First-principles data

Re2C in P6_3mc / r2SCAN / net magnetization 0.00 μB/atom
Zr3Pt4Sb4 in Cm / r2SCAN / net magnetization 0.00 μB/atom
Sr2GeO3 in P63cm / r2SCAN / net magnetization 0.00 μB/atom
pyrochlore-type lanthanum zirconate / r2SCAN / net magnetization 0.00 μB/atom
ScFe6Ga6 in Immm / r2SCAN / net magnetization 1.00 μB/atom
KAlSi in P4/nmm / r2SCAN / net magnetization 0.00 μB/atom
Cr2MnC in Pnma / r2SCAN (remark: the magnetic order is undecided) / net magnetization 0.21 μB/atom
BiMo2O7 in P-1 / r2SCAN+rVV10 / net magnetization 0.00 μB/atom
Sc2Si2N4Se in P4/n / r2SCAN+rVV10 / net magnetization 0.00 μB/atom
MgTaN2 in P63/mmc / r2SCAN (remark: the magnetic order is undecided) / net magnetization 0.18 μB/atom
Sc3C4 in C2/m / r2SCAN / net magnetization 0.00 μB/atom
Mn3Ni in P4/mmm / r2SCAN / net magnetization 1.20 μB/atom
Na3Co4Sn13 in Pm-3n / r2SCAN / net magnetization 0.00 μB/atom
BaSrY2S5 in P4/mmm / r2SCAN / net magnetization 0.00 μB/atom
Sc2Rh in P4/mmm / r2SCAN (remark: the magnetic order is undecided) / net magnetization 0.33 μB/atom
Zn6In3GaAl2S15 in P31m / optB86b-vdW / net magnetization 0.00 μB/atom